DFT results

PBEsol on HSE06 geometries gives an indium-on-phosphorus antisite (In_P) in zinc-blende InP (+3 charge state, S = 1/2, symmetry close to Cs) (remark: this charge is never the stable one) a sum of In atomic spin populations of 0.60 electrons and a sum of P atomic spin populations of 0.41 electrons.
DD-PBE0 on HSE06 geometries gives a zinc-for-indium substitution next to a zinc-for-indium substitution (Zn_In–Zn_In) in bixbyite In2O3 (space group Ia-3, No. 206) (q = -1, S = 1/2, 6-fold and 6-fold coordinated In sites with mean O–In distances of 2.18 and 2.19 Å, approximate C1 symmetry) (remark: this charge is never the stable one) a sum of In atomic spin populations of -0.02 electrons, a sum of O atomic spin populations of 1.01 electrons and a sum of Zn atomic spin populations of 0.01 electrons.
HSE06 predicts that an indium-for-tin substitution (In_Sn) in rutile SnO2 (0 charge state, S = 1/2, symmetry close to Cs) has a sum of In atomic spin populations of 0.00 electrons, a sum of O atomic spin populations of 1.02 electrons and a sum of Sn atomic spin populations of -0.02 electrons.